Calculated properties

In3Te in No. 62, (0 0 1) slab, 6.5 Å thick layer by HSE06 hybrid DFT -> work function 3.96 eV
WMoS3Te in No. 160, neutral Te-on-Mo antisite (Te(Mo)), 54-site supercell by DFT-LDA (remark: doubtful: the moment doesn't fit the electron count, so bands are partly filled on this k-mesh) -> calculated gap between filled and empty levels 0.000 eV
Rh5Sn3 in No. 65, Sb substituting for Sn (Sb(Sn)) (8-fold site), 1 out of 12 by MS-B86bl (remark: doubtful: it includes the strain energy of another functional's geometry) -> substitution energy 0.12 eV
ZrPd2Al5 in I4/mmm, (100) surface, 10.2 Å film by EAM (force field) -> surface energy 1.14 J/m²